Simulation summary

[r²SCAN] Ta₄N₅ [No. 87], Re incorporated on the Ta sublattice (Re_Ta) (remark: not checked against measurements): heat of solution of rhenium (references: bulk Re and bulk Ta) = 3.35 eV
[r²SCAN] TiN [No. 225], Sb incorporated on the N sublattice (Sb_N) (remark: not checked against measurements): solution energy of Sb relative to bulk Sb and N₂ = 11.36 eV
[r²SCAN] Ni₃Si [No. 221], Pd incorporated on the Ni sublattice (Pd_Ni), element-rich limits at μi = μi(pure element) or where a vacancy formation energy reaches zero, other compounds neglected (remark: not checked against measurements): defect formation energy of dissolved Pd, Ni-rich chemical potentials, bulk Pd reference = 0.49 eV, defect formation energy of dissolved Pd, Si-rich chemical potentials, bulk Pd reference = -0.09 eV
[PBEsol on r2SCAN geometries] TaSi₂ [No. 180], vanadium incorporated on the Ta sublattice, element-rich limits at μi = μi(pure element) or where a vacancy formation energy reaches zero, other compounds neglected (remark: not checked against measurements): defect formation energy of dissolved V, Ta-rich chemical potentials, bulk V reference = 0.19 eV, defect formation energy of dissolved V, Si-rich chemical potentials, bulk V reference = -1.56 eV
[r²SCAN] Ti₂AlN [No. 194], Ge incorporated on the N sublattice (Ge_N) (remark: not checked against measurements): solution energy of Ge relative to bulk Ge and N₂ = 6.48 eV
[DD-PBE0 on r2SCAN geometries] added rhodium atom in amorphous SiO₂ of normal density made by bond switching, charge state +2, EF at midgap, averaged over the lowest-energy site of each cell (remark: not checked against measurements; the glass is a bond-switching model): solution energy (atomic Rh reference) = 0.05 eV
[r²SCAN] MoN [No. 62], interstitial Ar atom (Arᵢ), Ar replaces N and the displaced N goes off-lattice (lowest-energy site), 6 Mo/9 N neighbours, vs. Ar gas (remark: not checked against measurements; the defect's cell may have distorted, which slightly raises its energy; the small cell strains the interstitial, raising its energy): dissolution energy neglecting zero-point vibrations = 12.70 eV, ZPE-corrected solution energy = 12.75 eV
[PBEsol on r2SCAN geometries] TaN [P-62m], Au on N's site (remark: not checked against measurements; may not be converged with the cell's size): solution energy of Au relative to bulk Au and N₂ = 9.43 eV
[r²SCAN] ZrN [No. 225], interstitial O atom (Oᵢ), ground-state configuration, O adjacent to 4 Zr and 4 N, O₂ gas as the O reservoir (remark: not checked against measurements): dissolution energy neglecting zero-point vibrations = -0.82 eV, ZPE-corrected solution energy = -0.75 eV
[DD-PBE0 on r2SCAN geometries] an extra Ni atom in amorphous Hf2Si2O5N2, charge -1, Fermi level at mid-gap, mean over cells' lowest sites (remark: not checked against measurements; a learned potential made the glass): solution energy (atomic Ni reference) = -0.83 eV
[r²SCAN] TiSi [No. 62], Li incorporated on the Ti sublattice (Li_Ti), element-rich limits at μi = μi(pure element) or where a vacancy formation energy reaches zero, other compounds neglected (remark: not checked against measurements): defect formation energy of dissolved Li, Ti-rich chemical potentials, bulk Li reference = 2.13 eV, defect formation energy of dissolved Li, Si-rich chemical potentials, bulk Li reference = 0.52 eV
[PBEsol on r2SCAN geometries] NbB₂ [No. 191], Au incorporated on the Nb sublattice (Au_Nb) (remark: not checked against measurements): heat of solution of gold (references: bulk Au and bulk Nb) = 5.45 eV